Q: What does r2SCAN+rVV10 with HSE06 band edges give for 1L-WTeS/1L-WTe2 (remark: this method failed a lab check: barrier for holes)?
A: The VBM of the bottom layer relative to the top layer is 1.22 eV.

Q: What does r2SCAN+rVV10 give for a SnO2(101)/BiTaO4(010) junction?
A: The work of separation is 1.33 J m-2, the shortest interatomic distance across the interface is 2.16 Å and the interface dipole Δ is 2.32 eV.

Task: estimate the r2SCAN meta-GGA result for NiSi2 on ZnS(001).
Answer: specific interface energy γi 0.519 J m-2

Q: What does r2SCAN+rVV10 give for a Ta(110)/RuGe(110) junction?
A: The shortest interatomic distance across the interface is 2.48 Å and the interface dipole Δ is -0.274 eV.